DFT results

Q: What does r2SCAN+rVV10 give for Cs2AgAuCl6 (I4/mmm)?
A: The hydrostatic pressure coefficient of the energy gap is -183 meV/GPa, the computed band-gap deformation potential dE_g/d ln V is 4.24 eV, the computed change in the smallest direct energy gap per unit volumetric strain is 3.27 eV and the K is 23.2 GPa.